Simulation summary

Na5BiO5 (C2/m) by r2SCAN shifted to the HSE06 gap -> static index of refraction (electronic only) 1.85, high-frequency relative permittivity 3.41, real refractive index (589 nm) 1.95, birefringence in the long-wavelength limit 0.027, birefringence (λ = 589 nm) 0.032, photon energy hν at the 1 per micron onset of direct absorption 2.94 eV
monoclinic Fe<sub>2</sub>GaO<sub>4</sub> (C2/c) by r2SCAN+U -> O 2p electron count per atom (filled states) 5.1, occupied O 2p band centre relative to the VBM -4.55 eV
orthorhombic CaBiTaO<sub>5</sub> (Pbca) by r2SCAN shifted to the HSE06 gap -> refractive index at 589 nm for light polarized along a 2.16, n<sub>b</sub>(589 nm) 2.16, refractive index n<sub>c</sub> at 589 nm 2.14
C4H12O3P2 (C2/c) by r2SCAN+rVV10 -> mean Bader basin volume V<sub>Bader</sub> of C 13.0 Å3, mean Bader basin volume V<sub>Bader</sub> of H 6.2 Å3, mean Bader basin volume V<sub>Bader</sub> of P 4.2 Å3, mean Bader basin volume V<sub>Bader</sub> of O 17.8 Å3